DFT results

- silicon monophosphide, 2D sheet, in-plane ε_xx = ε_yy = -1%: LAK ionization energy 6.12 eV
- InSbSeTe₂, 2D sheet, at the lattice parameters of BiSbSeTe₂: RPBE+D3 (remark: doubtful) ionization energy 4.93 eV
- AgPb₄O₄Cl, 2D sheet, in-plane ε_xx = ε_yy = -0.5%: PBE ionization energy 5.68 eV
- Ge₂PBr, 2D sheet, uniaxial strain ε_xx = +1.2%, x ∥ shortest lattice vector: PBE ionization energy 5.52 eV
- MoSTe, 2D sheet: RPBE (remark: doubtful) ionization energy 4.27 eV
- Bi₃SbTe₆, 2D sheet, in-plane ε_xx = ε_yy = -3%: HSE06 ionization energy 5.14 eV
- Bi₂Te₂S, 2D sheet, +3.6% uniaxial strain along the shortest lattice vector, other dimensions fixed: HSE06 ionization energy 6.03 eV
- GaTe, sheet, +0.75% biaxial strain in its plane: PBE+D3(BJ) ionization energy 5.29 eV
- gallium(II) selenide, 2D sheet: PBEsol ionization energy 5.85 eV
- CrFeBr₆, 2D sheet, in-plane ε_xx = ε_yy = +1.6%: PBE (remark: not the ground state) ionization energy 6.59 eV
- ordered GeS₁.₅Se₀.₅, 2D sheet: r²SCAN (remark: doubtful) ionization energy 6.17 eV
- CdTeMoO6, sheet: LDA ionization energy 8.12 eV
- molybdenum(IV) sulfide, 2D sheet: PBE0@PBE ionization energy 6.44 eV
- hafnium disulphide, 2D sheet: WC ionization energy 6.33 eV
- germanium monoselenide, 2D sheet, uniaxial strain of -1% in the sheet plane, transverse to the shortest primitive vector: r²SCAN ionization energy 4.28 eV
- ordered HfTe₀.₅Se₀.₅S, 2D sheet, in-plane ε_xx = ε_yy = +0.5%: rSCAN ionization energy 5.93 eV
- zirconium nitride bromide, 2D sheet, in-plane ε_xx = ε_yy = +1%: HSE06 ionization energy 6.95 eV
- indium(II) selenide, 2D sheet, uniaxial strain ε_xx = +1%, x ∥ shortest lattice vector: PBEsol ionization energy 5.41 eV
- Sb₄Ga₂Se₆Te₃, 2D sheet, in-plane ε_xx = ε_yy = +1%: PBE+D3 (remark: doubtful) ionization energy 4.69 eV
- antimony tritelluride, 2D sheet, uniaxial strain ε_xx = -1.6%, x ∥ shortest lattice vector: PBE ionization energy 4.97 eV
- In₆Se₅S, 2D sheet: revPBE (remark: doubtful) ionization energy 5.93 eV
- SnBi₂Se₄, 2D sheet: rev-vdW-DF2 (remark: doubtful) ionization energy 5.15 eV
- ordered GeS₀.₅Se₀.₅, 2D sheet, in-plane ε_xx = ε_yy = +0.5%: PBE (remark: doubtful: it relaxed to a cell whose proportions differ from the given one's by over 8%) ionization energy 4.69 eV
- WSSe, 2D sheet: PBE (remark: doubtful) ionization energy 5.77 eV
- titanium(IV) sulfide, 2D sheet: PBEsol ionization energy 6.76 eV
- BiSbS₃, 2D sheet, in-plane ε_xx = ε_yy = +2.4%: PBE (remark: doubtful) ionization energy 6.15 eV
- gallium monosulfide, 2D sheet: r²SCAN ionization energy 6.51 eV
- Sn3Se4S2, sheet, +1% uniaxial strain in its plane, at right angles to a shortest lattice vector: PBEsol ionization energy 6.21 eV
- BaSb2Te4, sheet: LDA ionization energy 5.49 eV
- ordered PbS₀.₅Se₀.₅, 2D sheet, uniaxial strain of +1% in the sheet plane, transverse to the shortest primitive vector: LDA (remark: doubtful) ionization energy 4.68 eV
- Ge₂NBr, 2D sheet: r²SCAN ionization energy 5.29 eV
- lithium aluminum chloride, 2D sheet, at the lattice parameters of LiGaCl₄: r²SCAN ionization energy 8.14 eV